compound; symmetry; theory; mean atomic volume [A^3/atom]
rhombohedral NaSrBr3; R-3, rhombohedral; r²SCAN+rVV10; 33
rhombohedral In3Te2; R-3m, rhombohedral; r²SCAN+rVV10; 30